According to r²SCAN ΔSCF on r²SCAN+rVV10 geometries, a Br atom (bonded to H, and to Ru of the surface; donating an H bond to O) of intact adsorbed HBr on (0001) face of ruthenium with 25% of its hcp hollows filled by oxygen in a 2×2 superstructure (surface coverage 0.99 nm⁻²) (remark: at best metastable, as a reacted form is lower) has an E<sub>B</sub>(Br 3d5/2) (E<sub>F</sub> = 0, calibrated to one experimental line) of 70.52 eV. According to ωB97M-V//r²SCAN+rVV10, the reaction [C5H9O2]* + Hf(NMe2)4 → NMe2* + [C5H9O2]Hf(NMe2)3 (Hf(NMe2)4 = tetrakis(dimethylamido)hafnium) at a full inhibitor layer of pivalic acid (bound by tBuCOOH + NH2* → C5H9O2* + NH3; 3.4 per nm²) on a-Si<sub>3</sub>N<sub>4</sub> slab terminated by NH<sub>2</sub> (4.3 nm⁻²) and NH (4.3 nm⁻²) (1.16 nm² supercell) (remark: not checked against measurements; from a constrained structure, not a true saddle; its edge-sharing tetrahedra may be unusually reactive; one patch of a glass that a learned potential made; other bonds change too; the slab has a lower form) has a saddle-point energy relative to the isolated reactants of 5.00 eV and an E<sub>a</sub> from the adsorbed state of 5.75 eV. According to B3LYP-D4/C-PCM with no outer waters, aqueous [Co(NH3)3(H2O)3]²⁺ (octahedral, quartet) has an oxygen–hydrogen bond length for the most positive hydrogen of 0.971 Å, a ZPE correction of 490.8 kJ mol⁻¹ and a Co coordination number of 6. According to r²SCAN, substitutional As on the O site (As<sub>O</sub>) in wurtzite ZnO (most stable configuration of each charge state) (remark: not checked against measurements) has a relaxation volume in charge state +1 with the Fermi level at the valence band maximum of 17.3 Å^3, a relaxation volume at charge +1, Fermi level at the bottom of the conduction band of 18.9 Å^3, a biaxial strain coefficient of the formation energy ((001) plane, tensile strain positive) in charge state +1, Fermi energy at the valence-band maximum of -163 meV/%, a strain sensitivity of the defect formation energy under [100] uniaxial tensile stress, signed minimum over orientations (q = +1, Fermi level at VBM) of -52 meV/% and an upper limit over orientations of the formation energy vs. tensile strain slope, uniaxial stress along [100], charge +1, Fermi energy at the valence band edge of -39 meV/%. According to transition-state theory on r²SCAN+rVV10, aniline adsorbed on Si0.5Ge0.5(100)-(2×1), with one H on each dimer atom (1.22 nm² cell) (remark: not checked against measurements; one random arrangement of the alloy) has a log10 of the molecular desorption rate constant in s⁻¹ at 150 °C of 12.7. At the PBEsol ΔSCF on r²SCAN geometries level, substitutional Li on the In site (Li<sub>In</sub>) in c-In<sub>2</sub>O<sub>3</sub> (charge -2, on the In site with 6 O at 2.13 to 2.23 Å, atom: In with 6 O at 2.12 to 2.23 Å, 3.4 Å from the defect) (remark: such values missed their lab check, which had only other elements) shows an In 3d XPS chemical shift vs. the equivalent site in the defect-free crystal of -0.83 eV and an In 3d BE shift referenced to the mean over In sites in the pristine host of -0.86 eV. At the r²SCAN level, the recoil ejection of Br from the surface of clean Si(100)-p(2×2) buckled-dimer surface after addition of 1.7 HBr per nm² (momentum imparted along the outward normal to the topmost atom, Br, held to the surface by 1 Br-Si bond, 1.18 nm² surface cell at 0 K) (remark: Bader's method divides the host's own bonds unreliably) shows a mean partial charge from Bader analysis on the silicon attached to it before momentum transfer of 0.51 e. At the r²SCAN level, the (123) twinning boundary of C54 TiSi<sub>2</sub> (axis convention a < b < c) (remark: a lower structure may exist) shows a smallest distance between two Si atoms of 2.34 Å, a minimum Si-Ti distance of 2.44 Å and a smallest distance between two Ti atoms of 2.75 Å.